First-principles data

transition-state theory on r²SCAN+rVV10 run on a single Cu adatom at an A step (with a square microfacet), with Mg in every second site of its edge, of Cu(111) (remark: this method missed its lab check on barriers; the adatom is metastable, as it's lower once it enters or rearranges the surface; the added element's arrangement is assumed; the prefactor is assumed, and may be tenfold off) finished: Γ_ex per path for step descent at 25 °C = 1.6e+07 s⁻¹, Γ_ex per path for step descent at 100 °C = 1.7e+08 s⁻¹, Γ_ex per path for step descent at 250 °C = 2.5e+09 s⁻¹, Γ_ex per path for step descent at 400 °C = 1.1e+10 s⁻¹